{"formula": "CHCHC on the (100) surface of iridium", "xc": "rev-vdW-DF2", "minimum adsorbate–surface C–Ir distance [Å]": 1.93, "longest carbon-carbon bond length in the adsorbate [Å]": 1.44, "length of the longest C-H bond within the adsorbed species [Å]": 1.10}